1. Au2Pd4Y (I4/mmm, No. 139), gold-197 Mössbauer spectra: r²SCAN nuclear quadrupole splitting of Au -0.78 mm/s, electric field gradient V_zz at Au -7.37 ×10²¹ V/m², η of the EFG at Au 0.00
2. Ag(111) on a Sr-ended SrVO3(001) substrate: r2SCAN+rVV10 interface spacing 3.15 angstrom
3. AuLaSe3Sr (P21/m, No. 11): r2SCAN+rVV10 electric field gradient V_zz at Au 20.2 ×10²¹ V/m², η of the EFG at Au 0.32, modulus of the gold nuclear quadrupole coupling e²Qq/h 267 MHz, highest NQR transition frequency for Au 136 MHz
4. monolayer PbI2 stacked on monolayer MoO3: r2SCAN+rVV10 (remark: unreliable, as it has next to no gap) interlayer separation 3.04 angstrom, interfacial dipole step ΔV -0.358 eV
5. BaTi5O11 (barium pentatitanate) (P21/c, No. 14), Mn substitutional on Ti, site 4e at 0.49 0.17 0.07: HSE06 (remark: further charges may be stable) emission FWHM at 300 K for hole capture in charge state -1 0.77 eV
6. Y2Zr8O19 (P-4m2), electrons: r2SCAN with spin–orbit coupling maximum S²σ/τ at 300 K 2.2 ×10¹⁰ W/(m K² s), maximum S²σ/τ at 600 K 4.6 ×10¹⁰ W/(m K² s), maximum S²σ/τ at 900 K 7.9 ×10¹⁰ W/(m K² s)
7. CuOSeY (P4/nmm, No. 129), vanadium substitutional on Cu: DD-RSH-CAM charge-state transition level (+/2+) referenced to the VBM 0.55 eV, charge-state transition level (-/0) under the CBM 0.47 eV
8. AgLi3Np2Se6 (C2/m, No. 12): r²SCAN number of electrons in occupied 4d states per Ag atom 9.9, barycentre of the filled part of the Ag 4d band referenced to the valence band edge E_v -3.13 eV, number of electrons in occupied 6d states per Np atom 2.3, number of electrons in occupied 5f states per Np atom 4.0, barycentre of the filled part of the Np 5f band referenced to the valence band edge E_v -1.04 eV, number of electrons in occupied 4p states per Se atom 4.7
9. Ti2CrPt2CuAl2 (P-4m2): r2SCAN with spin–orbit coupling orbital magnetic moment of titanium with spins along c -0.005 μB, orbital magnetic moment of chromium with spins along c 0.018 μB, local orbital moment on Cr for spin quantisation along the a axis 0.015 μB
10. monolayer Bi2Te3 stacked on monolayer MoS2: HSE06 with a spin-orbit shift computed band gap E_g of the bottom layer 2.074 eV, computed band gap E_g of the top layer 0.439 eV
11. monolayer BiTeBr stacked on monolayer BiOBr: r2SCAN+rVV10 with HSE06 band edges (remark: this method failed a lab check: barrier for holes) valence band offset (bottom layer relative to the top layer) -0.991 eV
12. BaGa2Pt2 (Fddd, No. 70): r²SCAN electric field gradient V_zz at Pt 32.7 ×10²¹ V/m², η of the EFG at Pt 0.33
13. Br4I3K8 (C2/m, No. 12): r2SCAN+rVV10 minimum K–Br interatomic distance 3.30 angstrom, minimum K–I interatomic distance 3.39 angstrom
14. B6CaMn2 (Immm, No. 71): r2SCAN with spin–orbit coupling magnetocrystalline anisotropy energy per unit volume 0.11 MJ/m³, magnetic anisotropy energy (MAE) 0.029 meV per magnetic atom
15. IrPY (P63/mmc, No. 194): r²SCAN electric field gradient V_zz at Ir 17.7 ×10²¹ V/m², η of the EFG at Ir 0.00, modulus of the iridium nuclear quadrupole coupling e²Qq/h 350 MHz, highest NQR transition frequency for Ir 175 MHz
16. AlAu2Mg3Y3 (P-62m, No. 189), gold-197 Mössbauer spectra: r²SCAN nuclear quadrupole splitting of Au 1.97 mm/s, electric field gradient V_zz at Au 18.6 ×10²¹ V/m², η of the EFG at Au 0.00